Computed values

Task: estimate the HSE06 on r2SCAN+rVV10 geometries result for vacancy-compensated Zn-doped Pca2₁ ZrO2, Zn on 3.12% of cation sites and vacancies on 1.56% of O sites (ε = +2% (biaxial), (111) film, Zr31ZnO63 SQS supercell, uniform P reversal along the tetragonal-mediated path) (remark: not checked against measurements).
Answer: ΔEsw (switching barrier) 13.5 meV per formula unit